First-principles data

Task: estimate the transition-state theory on rev-vdW-DF2//r2SCAN+rVV10 result for MoOF4 adsorbed on methyl-terminated amorphous SiO2 with residual OH (2.8 Si-CH3 and 1.4 OH per nm²), a model of SiOCH (1.45 nm² periodic slab model) (remark: not checked against measurements; one patch of a glass that a learned potential made; the slab may have a lower form).
Answer: Arrhenius activation energy of molecular desorption (250 °C) 0.59 eV, log10 of the rate constant of molecular desorption in s⁻¹ (150 °C) 10.0, log10 of the rate constant of molecular desorption in s⁻¹ (250 °C) 11.3, log10 of the rate constant of molecular desorption in s⁻¹ (350 °C) 12.2 and log10 of the rate constant of molecular desorption in s⁻¹ (450 °C) 12.9

Task: estimate the transition-state theory on r2SCAN+rVV10 result for H2O adsorbed on a full inhibitor layer of butanethiol (bound by BuSH → C4H9* + S* + ½ H2; 2.7 per nm²) on pristine W(110) (1.48 nm² periodic slab model) (remark: this method missed its lab check on layers' densities and losses; includes a rearrangement of the surface).
Answer: Arrhenius activation energy of molecular desorption (250 °C) 0.36 eV, log10 of the prefactor of molecular desorption in s⁻¹ (250 °C) 15.8, log10 of the rate constant of molecular desorption in s⁻¹ (150 °C) 11.5, log10 of the rate constant of molecular desorption in s⁻¹ (250 °C) 12.4 and log10 of the rate constant of molecular desorption in s⁻¹ (350 °C) 12.9

Task: estimate the transition-state theory on rev-vdW-DF2//r2SCAN+rVV10 result for H2O adsorbed on a full inhibitor layer of butanethiol (bound by BuSH + OH* → C4H9S* + H2O; 3.1 per nm²) on amorphous Ta2O5 with 4.7 OH per nm² (1.27 nm² cell) (remark: r2SCAN+rVV10 missed its lab check on layers' densities and losses; one patch of a glass that a learned potential made; the slab has a lower form).
Answer: Arrhenius activation energy of molecular desorption (250 °C) 0.69 eV, log10 of the rate constant of molecular desorption in s⁻¹ (150 °C) 8.5, log10 of the rate constant of molecular desorption in s⁻¹ (250 °C) 10.1, log10 of the rate constant of molecular desorption in s⁻¹ (350 °C) 11.1 and log10 of the rate constant of molecular desorption in s⁻¹ (450 °C) 11.9

Task: estimate the transition-state theory on r2SCAN+rVV10 result for HfCl4 adsorbed on a full inhibitor layer of acetylacetone (enol) (bound by Hacac → C5H7O2* + H*; 2.6 per nm²), less one molecule per cell, on bare C54-TiSi2(001) (1.57 nm² cell) (remark: not checked against measurements; the slab has a lower form; with estimated vibrations).
Answer: Arrhenius activation energy of molecular desorption (250 °C) 2.89 eV, log10 of the prefactor of molecular desorption in s⁻¹ (250 °C) 17.6, log10 of the rate constant of molecular desorption in s⁻¹ (150 °C) -16.8, log10 of the rate constant of molecular desorption in s⁻¹ (250 °C) -10.2 and log10 of the rate constant of molecular desorption in s⁻¹ (350 °C) -5.8

Q: What does transition-state theory on rev-vdW-DF2//r2SCAN+rVV10 give for triethylaluminium adsorbed on a full inhibitor layer of (dimethylamino)trimethylsilane (bound by SiMe3(NMe2) → SiC5H14N* + ½ H2; 1.9 per nm²), less one molecule per cell, on pristine Ru(0001) (1.57 nm² periodic slab model) (remark: not checked against measurements; with estimated vibrations)?
A: The Arrhenius activation energy of molecular desorption (250 °C) is 2.08 eV, the log10 of the rate constant of molecular desorption in s⁻¹ (150 °C) is -4.9, the log10 of the rate constant of molecular desorption in s⁻¹ (250 °C) is -0.1 and the log10 of the rate constant of molecular desorption in s⁻¹ (350 °C) is 3.1.

Q: What does transition-state theory on optB88-vdW//r2SCAN+rVV10 give for tricarbonyl(trimethylenemethane)ruthenium adsorbed on disordered RuO2 layer on Ru(0001), with 3.8 OH per nm² (a model of ruthenium's native oxide) (1.57 nm² cell) (remark: not checked against measurements; includes a change of the surface's moments; its electronic state is in doubt; one patch of a glass that a learned potential made; the adsorbed molecule has a nearly broken bond)?
A: The Arrhenius activation energy of molecular desorption (250 °C) is 0.70 eV, the log10 of the rate constant of molecular desorption in s⁻¹ (150 °C) is 11.3 and the log10 of the rate constant of molecular desorption in s⁻¹ (250 °C) is 12.9.

Task: estimate the transition-state theory on ωB97M-V//r2SCAN+rVV10 result for ZrCl4 adsorbed on amorphous Si3N4 film surface with NH2 and NH site densities of 4.3 and 4.3 nm⁻², respectively (1.16 nm² periodic slab model) (remark: not checked against measurements; one patch of a glass that a learned potential made; the slab has a lower form).
Answer: Arrhenius activation energy of molecular desorption (250 °C) 2.17 eV, log10 of the rate constant of molecular desorption in s⁻¹ (150 °C) -8.1, log10 of the rate constant of molecular desorption in s⁻¹ (250 °C) -3.1, log10 of the rate constant of molecular desorption in s⁻¹ (350 °C) 0.2 and log10 of the rate constant of molecular desorption in s⁻¹ (450 °C) 2.6

Task: estimate the transition-state theory on r2SCAN+rVV10 result for trimethylindium adsorbed on bare Mo(110) (1.12 nm² cell).
Answer: Arrhenius activation energy of molecular desorption (250 °C) 0.69 eV, log10 of the prefactor of molecular desorption in s⁻¹ (250 °C) 17.5, log10 of the rate constant of molecular desorption in s⁻¹ (150 °C) 9.3, log10 of the rate constant of molecular desorption in s⁻¹ (250 °C) 10.9, log10 of the rate constant of molecular desorption in s⁻¹ (350 °C) 11.9 and log10 of the rate constant of molecular desorption in s⁻¹ (450 °C) 12.6

Q: What does transition-state theory on r2SCAN+rVV10 give for MoO2Cl2 adsorbed on a full inhibitor layer of trimethoxy(propyl)silane (bound by Si(nPr)(OMe)3 + H* → SiC5H13O2* + CH4O; 2.5 per nm²), less one molecule per cell, on amorphous HfO2 surface with an OH density of 6.7 nm⁻² (1.19 nm² periodic slab model) (remark: not checked against measurements; one patch of a glass that a learned potential made; with estimated vibrations)?
A: The Arrhenius activation energy of molecular desorption (400 °C) is 1.52 eV, the log10 of the prefactor of molecular desorption in s⁻¹ (400 °C) is 17.2, the log10 of the rate constant of molecular desorption in s⁻¹ (250 °C) is 2.5, the log10 of the rate constant of molecular desorption in s⁻¹ (400 °C) is 5.8 and the log10 of the rate constant of molecular desorption in s⁻¹ (550 °C) is 7.9.

Task: estimate the transition-state theory on optB88-vdW//r2SCAN+rVV10 result for TiCl4 adsorbed on a full inhibitor layer of aniline (bound by aniline + OH* → C6H6N* + H2O; 2.7 per nm²), less one molecule per cell, on amorphous TiO2 with 4.1 OH per nm² (1.46 nm² cell) (remark: not checked against measurements; one patch of a glass that a learned potential made; with estimated vibrations).
Answer: Arrhenius activation energy of molecular desorption (250 °C) 1.99 eV, log10 of the rate constant of molecular desorption in s⁻¹ (150 °C) -6.9, log10 of the rate constant of molecular desorption in s⁻¹ (250 °C) -2.4 and log10 of the rate constant of molecular desorption in s⁻¹ (350 °C) 0.7

Q: What does transition-state theory on r2SCAN+rVV10 give for (diethylamino)trimethylsilane adsorbed on amorphous Al2O3 surface with an OH density of 7.2 nm⁻² (1.11 nm² periodic slab model) (remark: not checked against measurements; one patch of a glass that a learned potential made; the slab has a lower form)?
A: The Arrhenius activation energy of molecular desorption (250 °C) is 1.00 eV, the log10 of the prefactor of molecular desorption in s⁻¹ (250 °C) is 18.9, the log10 of the rate constant of molecular desorption in s⁻¹ (150 °C) is 7.0, the log10 of the rate constant of molecular desorption in s⁻¹ (250 °C) is 9.3, the log10 of the rate constant of molecular desorption in s⁻¹ (350 °C) is 10.8 and the log10 of the rate constant of molecular desorption in s⁻¹ (450 °C) is 11.9.

Task: estimate the transition-state theory on rev-vdW-DF2//r2SCAN+rVV10 result for (2,4-dimethylpentadienyl)(ethylcyclopentadienyl)ruthenium adsorbed on pristine Cu(111) (0.88 nm² periodic slab model) (remark: this method missed its lab check on desorption; crowded by its periodic images).
Answer: Arrhenius activation energy of molecular desorption (250 °C) 0.85 eV, log10 of the rate constant of molecular desorption in s⁻¹ (150 °C) 7.2, log10 of the rate constant of molecular desorption in s⁻¹ (250 °C) 9.2, log10 of the rate constant of molecular desorption in s⁻¹ (350 °C) 10.5 and log10 of the rate constant of molecular desorption in s⁻¹ (450 °C) 11.4

Q: What does transition-state theory on r2SCAN+rVV10 give for tricarbonyl(trimethylenemethane)ruthenium adsorbed on a full inhibitor layer of acetic acid (bound by AcOH + OH* → C2H3O2* + H2O; 5.7 per nm²), less one molecule per cell, on wz-CoO(0001) with 5.7 bridging OH nm⁻², as a model of the native oxide on cobalt (1.40 nm² periodic slab model) (remark: not checked against measurements; with estimated vibrations)?
A: The Arrhenius activation energy of molecular desorption (250 °C) is 0.61 eV, the log10 of the prefactor of molecular desorption in s⁻¹ (250 °C) is 17.6, the log10 of the rate constant of molecular desorption in s⁻¹ (150 °C) is 10.3, the log10 of the rate constant of molecular desorption in s⁻¹ (250 °C) is 11.7 and the log10 of the rate constant of molecular desorption in s⁻¹ (350 °C) is 12.6.

Q: What does transition-state theory on r2SCAN+rVV10 give for ethanethiol adsorbed on bare TiN(100) slab (1.16 nm² periodic slab model) (remark: not checked against measurements)?
A: The Arrhenius activation energy of molecular desorption (250 °C) is 0.75 eV, the log10 of the prefactor of molecular desorption in s⁻¹ (250 °C) is 16.4, the log10 of the rate constant of molecular desorption in s⁻¹ (150 °C) is 7.5, the log10 of the rate constant of molecular desorption in s⁻¹ (250 °C) is 9.3, the log10 of the rate constant of molecular desorption in s⁻¹ (350 °C) is 10.4 and the log10 of the rate constant of molecular desorption in s⁻¹ (450 °C) is 11.2.

Q: What does transition-state theory on optB88-vdW//r2SCAN+rVV10 give for MoO2Cl2 adsorbed on a full inhibitor layer of (dimethylamino)trimethylsilane (bound by SiMe3(NMe2) → SiC5H14N* + ½ H2; 2.0 per nm²) on bare Co(0001) (1.47 nm² cell) (remark: not checked against measurements; with estimated vibrations)?
A: The Arrhenius activation energy of molecular desorption (400 °C) is 2.37 eV, the log10 of the rate constant of molecular desorption in s⁻¹ (250 °C) is -5.6, the log10 of the rate constant of molecular desorption in s⁻¹ (400 °C) is -0.5 and the log10 of the rate constant of molecular desorption in s⁻¹ (550 °C) is 2.7.